r²SCAN+D3(BJ)-ATM predicts that Zn3Cd2S3Se2 (space group Imm2, #44) (+2% biaxial strain parallel to (010)) has a theoretical E_g (direct) of 1.548 eV. WC predicts that Al2TaTi3C2 (space group P3m1, #156) has a formation enthalpy of -0.8 eV/atom. GW (G0W0@r²SCAN) gives SrTiF5 (space group C2/c) (at 6 GPa) a theoretical energy band gap of 3.8 eV. WC predicts that AuAs (space group Cmcm, #63) (fixed AuSb cell) (remark: doubtful: it relaxed to a cell whose proportions differ from the given one's by over 8%) has a density of states within about 0.2 eV of the Fermi energy of 0.595 states/eV per atom and an average electron speed at the Fermi level of 5.607 10⁵ m/s.